Simulation summary

Ra2CuCd (R3m, rhombohedral); PBEsol with the coupling to phonons; linear specific heat coefficient 8.42 mJ/(mol K²)
TiP (P63/mmc, hexagonal); PBEsol with the coupling to phonons; linear specific heat coefficient 4.96 mJ/(mol K²)
SrRh6As4 (P-6m2); PBEsol with the coupling to phonons; linear specific heat coefficient 17.19 mJ/(mol K²)
ScZrN (R3m, rhombohedral); PBEsol with the coupling to phonons; linear specific heat coefficient 3.80 mJ/(mol K²)
CsIrPtAs2 (I-4m2, tetragonal); PBEsol with the coupling to phonons; linear specific heat coefficient 13.73 mJ/(mol K²)
CaZnAl3 (I4mm, tetragonal); PBEsol with the coupling to phonons; linear specific heat coefficient 3.24 mJ/(mol K²)
CaZrTcH6 (F-43m, cubic); PBEsol with the coupling to phonons; linear specific heat coefficient 18.93 mJ/(mol K²)
A15 Nb3Pt (Pm-3n, cubic); PBEsol with the coupling to phonons; linear specific heat coefficient 33.13 mJ/(mol K²)
DyRhBi (F-43m, cubic); PBEsol with the coupling to phonons; linear specific heat coefficient 10.96 mJ/(mol K²)
Pb3InTe4 (Pm-3m, cubic); PBEsol with the coupling to phonons; linear specific heat coefficient 13.72 mJ/(mol K²)
TiTa2W (F-43m, cubic); PBEsol with the coupling to phonons; linear specific heat coefficient 28.42 mJ/(mol K²)
AcH2 (Fm-3m, cubic); PBEsol with the coupling to phonons; linear specific heat coefficient 2.59 mJ/(mol K²)
Nb6ReRh (Pm-3, cubic); PBEsol with the coupling to phonons; linear specific heat coefficient 29.67 mJ/(mol K²)
AcTc4Ga2 (Cmmm); PBEsol with the coupling to phonons; linear specific heat coefficient 26.62 mJ/(mol K²)
Zr2MoCd (P4/mmm); PBEsol with the coupling to phonons; linear specific heat coefficient 12.64 mJ/(mol K²)
LaIn2 (Imma, orthorhombic); PBEsol with the coupling to phonons; linear specific heat coefficient 8.29 mJ/(mol K²)
Ba3Au (Immm, orthorhombic); PBEsol with the coupling to phonons; linear specific heat coefficient 11.39 mJ/(mol K²)
ScHfBeAl3 (R-3m, rhombohedral); PBEsol with the coupling to phonons; linear specific heat coefficient 14.68 mJ/(mol K²)
Hg3In (Pm-3m); PBEsol with the coupling to phonons; linear specific heat coefficient 4.97 mJ/(mol K²)
rock-salt ScBi (Fm-3m, cubic); PBEsol with the coupling to phonons; linear specific heat coefficient 1.03 mJ/(mol K²)
LaAgBi2 (P4/nmm, tetragonal); PBEsol with the coupling to phonons; linear specific heat coefficient 5.09 mJ/(mol K²)
HfBi2 (I4/mcm, tetragonal); PBEsol with the coupling to phonons; linear specific heat coefficient 2.52 mJ/(mol K²)
HfB (Cmcm, orthorhombic); PBEsol with the coupling to phonons; linear specific heat coefficient 3.17 mJ/(mol K²)
Ba2Bi2Sb (Imm2, orthorhombic); PBEsol with the coupling to phonons; linear specific heat coefficient 11.33 mJ/(mol K²)
Ca2Pd2Cd (Immm, orthorhombic); PBEsol with the coupling to phonons; linear specific heat coefficient 6.00 mJ/(mol K²)
ZrBeGe (P63/mmc, hexagonal); PBEsol with the coupling to phonons; linear specific heat coefficient 0.98 mJ/(mol K²)
TiTaRu2 (Fm-3m, cubic); PBEsol with the coupling to phonons; linear specific heat coefficient 13.04 mJ/(mol K²)
Ac2Rh3Zn (R-3m, rhombohedral); PBEsol with the coupling to phonons; linear specific heat coefficient 11.98 mJ/(mol K²)
LiPtBi (F-43m, cubic); PBEsol with the coupling to phonons; linear specific heat coefficient 5.44 mJ/(mol K²)
YCo2B2 (I4/mmm, tetragonal); PBEsol with the coupling to phonons; linear specific heat coefficient 4.33 mJ/(mol K²)
YbAg (Pm-3m, cubic); PBEsol with the coupling to phonons; linear specific heat coefficient 5.35 mJ/(mol K²)
TlPbSe2 (P4/mmm, tetragonal); PBEsol with the coupling to phonons; linear specific heat coefficient 10.79 mJ/(mol K²)